{"formula": "MgZnHfTiN₄", "sg": "P2/m", "case": "-1.2% biaxial strain in the (001) plane", "xc": "DFT-r2SCAN", "cell volume per atom [Å³ per atom]": 10.3}
{"formula": "AlPOTe3", "sg": "P1", "xc": "DFT-r2SCAN", "mass per unit volume [g/cc]": 4.189, "average distance from each atom to its closest neighbor [Å]": 2.066, "length of lattice vector a [Å]": 5.856, "cell length b [Å]": 6.304, "unit cell dimension c [Å]": 6.312, "average nearest-neighbor distance around Te (CN = 2) [Å]": 2.563}